## Zr6NbN7 [R-3m]
BLYP results
density of electronic states g(E) within roughly 0.4 eV on either side of the Fermi level: 0.344 states/eV per atom

## TiNbS3Se [P3m1]
DFT (LDA) results
density of electronic states g(E) within roughly 0.4 eV on either side of the Fermi level: 0.589 states/eV per atom

## trigonal Sn$_2$Si$_4$CGe$_5$ [P3m1, No. 156]
revPBE results
density of electronic states g(E) within roughly 0.4 eV on either side of the Fermi level: 0.135 states/eV per atom

## orthorhombic Au$_4$In$_7$Sb [Amm2, No. 38], ε_[010] = +3%, uniaxial
DFT-PBEsol results
density of electronic states g(E) within roughly 0.4 eV on either side of the Fermi level: 0.333 states/eV per atom
energy difference ΔE with respect to the unstrained lattice: 4.134 meV atom⁻¹
tension-positive uniaxial stress: 1.766 GPa